Simulation summary

Calculations on Ca1 Sb1 Sr1 [I4/mmm, no. 139] with optB88-vdW yield a minimum optical phonon frequency ω_min at the Γ point (imaginary modes negative) of 68.58 cm-1.
Calculations on Ag3 Pt1 [Pm3̄m, no. 221] (+3% uniaxial deformation along [111]) with HSE06 (remark: doubtful: differences from other cells or methods may come from unequal k-meshes, smearings or other settings) yield a minimum optical phonon frequency ω_min at the Γ point (imaginary modes negative) of 101.9 cm-1.